First-principles data

Within DD-r2SCANH with spin-orbit coupling, AsBeHSr in P3m1, No. 156 is found to have an excess of the least direct gap over the band gap by DD-r2SCANH of 0.95 eV.